DFT results

Calculations on neutral Sr_In (next to 11 In and 1 Sr) in SrIn8 [I4/mmm, tetragonal] (27 atoms per supercell) with DFT (PBEsol) yield a mean outward shift of the defect site's first shell of neighbours of 0.136 Å and a largest shift of a host atom of 0.746 Å. Calculations on the (101) surface of α-cristobalite SiO2 [P41212] (4.1 Å film) with r2SCAN meta-GGA yield an ionization potential of 8.7 eV. In experiments on SiO2 (amorphous), the ionisation energy is 9.4 eV.